{"compound": "(11-20) In2PSb surface", "space_group": "No. 156", "system": "6.7 Å film", "method": "PBE", "electron affinity [eV]": 4.3}